Calculated properties

YMo2SbO9 (space group C2/c) by a photodiode's simulation (drift-diffusion, with HSE06's gap and AMSET on r2SCAN's bands) -> photodiode f_3dB 0.22 GHz, bandwidth-efficiency product (BEP) 0.22 GHz, saturation photocurrent density 17.1 A/cm², quantum efficiency at a wavelength of 248 nm 100 %
Al32O47 (space group C2), wavelength: 193, thickness: 2000, diameter: 50, bias: 3, gap: HSE06, bands: semilocal, electron mobility: 219, hole mobility: 1.7 by a photodiode's simulation (drift-diffusion from r2SCAN and HSE06, with an input set by hand) (remark: with an input set by hand) -> photodiode f_3dB 10.99 GHz, quantum efficiency at a wavelength of 193 nm 100 %, bandwidth-efficiency product (BEP) 10.99 GHz, saturation photocurrent density 793.9 A/cm²